Simulation summary

Formula  Space group  Method  Result
Cs2CrCl6  P6_3mc, No. 186  r2SCAN+U+rVV10  formation energy -1.68 eV/atom
Y3Au2Ga3  Cmcm, No. 63  r2SCAN meta-GGA  permittivity at 633 nm (ε1) -3.5; permittivity at 633 nm (ε2) 13
CaScSn  P4/nmm  r2SCAN meta-GGA  reflectance (450 nm) 44 %; reflectance (550 nm) 43 %; reflectance (633 nm) 46 %; reflectance (650 nm) 48 %
BiAuSe  P3m1, No. 156  r2SCAN+rVV10  formation energy -0.15 eV/atom
LaZnGa6  P4/mmm, No. 123  r2SCAN meta-GGA  permittivity at 633 nm (ε1) -2.3; permittivity at 633 nm (ε2) 23
Mg3TiPd12  P4/mmm, No. 123  r2SCAN meta-GGA  absorption of a small sphere in water (400 to 700 nm) 14 μm²/μm³; absorption of a small sphere in water (700 to 1350 nm) 4.8 μm²/μm³
Ga2UBr6  P2_1/c, No. 14  r2SCAN+U  electron mass (along a) 18 m_e; electron mass (along b) 37 m_e
Sc6AlBi2  P-62m, No. 189  r2SCAN meta-GGA  mean interband ε2 from 800 to 2500 nm 20
vanadium aluminium carbide  R3m, No. 160  r2SCAN meta-GGA  field gradient Vzz (Al) -3.35 ×10²¹ V/m²; field gradient's asymmetry (Al) 0.00; quadrupole coupling size (Al) 11.9 MHz; highest NQR line (Al) 3.56 MHz; field gradient Vzz (C) 0.27 ×10²¹ V/m²; field gradient's asymmetry (C) 0.00
BaAg2RuF8  P2/m, No. 10  r2SCAN meta-GGA  mean field temperature 4.7 K; Curie Weiss temperature -0.44 K; magnon bandwidth 1.8 meV; fastest magnon speed 0.89 km/s
NiC4O4·6H2O  P2_1/c, No. 14  r2SCAN+U+rVV10  volume 8.3 Å³/atom
BaMgAlSi2  I-4m2, No. 119  r2SCAN meta-GGA  interband ε2 (0.5 eV) 19; interband ε2 (0.75 eV) 19; interband ε2 (1 eV) 20; interband ε2 (1.25 eV) 13; interband ε2 (1.5 eV) 14; interband ε2 (2 eV) 17